* Ga1 Ru1 Y2 (No. 123): r2SCAN 4p orbital population per Ga atom (occupied states) 2.2, centroid of the occupied Ga 4p PDOS (E_F = 0) -1.88 eV
* Cs1 Se3 Ti1 (No. 2): r2SCAN+rVV10 5p orbital population per Cs atom (occupied states) 6.0, barycentre of the filled part of the Cs 5p band referenced to the valence band edge E_v -7.99 eV, 3d orbital population per Ti atom (occupied states) 2.7, barycentre of the filled part of the Ti 3d band referenced to the valence band edge E_v -2.10 eV, 4p orbital population per Se atom (occupied states) 4.6, barycentre of the filled part of the Se 4p band referenced to the valence band edge E_v -2.02 eV
* NpH3CPO5 (P-1): r2SCAN+rVV10 2p orbital population per C atom (occupied states) 3.6, barycentre of the filled part of the C 2p band referenced to the valence band edge E_v -4.19 eV, 3p orbital population per P atom (occupied states) 1.1, barycentre of the filled part of the P 3p band referenced to the valence band edge E_v -5.71 eV, 2p orbital population per O atom (occupied states) 4.6, barycentre of the filled part of the O 2p band referenced to the valence band edge E_v -3.35 eV
* Ir2 La1 Sn2 (No. 11): r2SCAN 5s orbital population per Sn atom (occupied states) 1.3, centroid of the occupied Sn 5s PDOS (E_F = 0) -7.95 eV, 5p orbital population per Sn atom (occupied states) 2.6, centroid of the occupied Sn 5p PDOS (E_F = 0) -3.39 eV
* Ga4 Sc2 Zn3 (No. 64): r2SCAN 4p orbital population per Ga atom (occupied states) 2.8, centroid of the occupied Ga 4p PDOS (E_F = 0) -3.49 eV
* In6 Pd1 Y1 (No. 123): r2SCAN 4d orbital population per Y atom (occupied states) 1.9, centroid of the occupied Y 4d PDOS (E_F = 0) -2.12 eV, 4d orbital population per Pd atom (occupied states) 9.3, centroid of the occupied Pd 4d PDOS (E_F = 0) -3.83 eV, 5s orbital population per In atom (occupied states) 1.0, centroid of the occupied In 5s PDOS (E_F = 0) -6.26 eV
* Ba2PtGe (Amm2): r2SCAN 4p orbital population per Ge atom (occupied states) 3.8, centroid of the occupied Ge 4p PDOS (E_F = 0) -2.01 eV
* As2 Hf1 Ti2 (No. 127): r2SCAN 5d orbital population per Hf atom (occupied states) 3.2, centroid of the occupied Hf 5d PDOS (E_F = 0) -2.43 eV, 3d orbital population per Ti atom (occupied states) 3.0, centroid of the occupied Ti 3d PDOS (E_F = 0) -2.12 eV, 4s orbital population per As atom (occupied states) 1.5, centroid of the occupied As 4s PDOS (E_F = 0) -12.24 eV
* Cs2 O9 V4 (No. 122): r2SCAN+U 5p orbital population per Cs atom (occupied states) 6.0, barycentre of the filled part of the Cs 5p band referenced to the valence band edge E_v -7.99 eV, 3d orbital population per V atom (occupied states) 3.0, barycentre of the filled part of the V 3d band referenced to the valence band edge E_v -3.42 eV, 2p orbital population per O atom (occupied states) 4.9, barycentre of the filled part of the O 2p band referenced to the valence band edge E_v -3.88 eV
* In3SbTe2 (P-3m1): r2SCAN+rVV10 5s orbital population per In atom (occupied states) 1.4, centroid of the occupied In 5s PDOS (E_F = 0) -5.03 eV, 5p orbital population per In atom (occupied states) 1.6, 5s orbital population per Sb atom (occupied states) 1.5, centroid of the occupied Sb 5s PDOS (E_F = 0) -9.17 eV, 5p orbital population per Sb atom (occupied states) 3.5
* Ba2 Bi1 Pd2 (No. 15): r2SCAN+rVV10 6p orbital population per Bi atom (occupied states) 4.2, centroid of the occupied Bi 6p PDOS (E_F = 0) -2.36 eV
* Cs3 Gd1 O6 Sb2 (No. 164): r2SCAN 5s orbital population per Sb atom (occupied states) 1.3, barycentre of the filled part of the Sb 5s band referenced to the valence band edge E_v -6.54 eV, 5p orbital population per Sb atom (occupied states) 1.8, barycentre of the filled part of the Sb 5p band referenced to the valence band edge E_v -3.11 eV, 2p orbital population per O atom (occupied states) 5.1, barycentre of the filled part of the O 2p band referenced to the valence band edge E_v -2.12 eV
* Cu2 In2 Ni1 Pd1 Ti2 (No. 115): r2SCAN 3d orbital population per Cu atom (occupied states) 9.7, centroid of the occupied Cu 3d PDOS (E_F = 0) -3.38 eV, 5s orbital population per In atom (occupied states) 1.2, centroid of the occupied In 5s PDOS (E_F = 0) -6.72 eV, 5p orbital population per In atom (occupied states) 2.8, centroid of the occupied In 5p PDOS (E_F = 0) -3.24 eV
* Sb2O(SO4)(TeO3) (P-1): r2SCAN 5p orbital population per Te atom (occupied states) 1.8, barycentre of the filled part of the Te 5p band referenced to the valence band edge E_v -4.70 eV, 3p orbital population per S atom (occupied states) 1.2, barycentre of the filled part of the S 3p band referenced to the valence band edge E_v -6.26 eV, 2p orbital population per O atom (occupied states) 4.9, barycentre of the filled part of the O 2p band referenced to the valence band edge E_v -3.20 eV
* B2 Mg3 Rh4 (No. 10): r2SCAN 4d orbital population per Rh atom (occupied states) 8.5, centroid of the occupied Rh 4d PDOS (E_F = 0) -2.92 eV, 2p orbital population per B atom (occupied states) 2.5, centroid of the occupied B 2p PDOS (E_F = 0) -5.11 eV
* ordered Ba₀.₅Sr₀.₅ZnGa (No. 164): r2SCAN 5p orbital population per Ba atom (occupied states) 6.0, centroid of the occupied Ba 5p PDOS (E_F = 0) -13.69 eV, 3d orbital population per Zn atom (occupied states) 10, centroid of the occupied Zn 3d PDOS (E_F = 0) -7.23 eV, 4s orbital population per Ga atom (occupied states) 1.6, centroid of the occupied Ga 4s PDOS (E_F = 0) -5.87 eV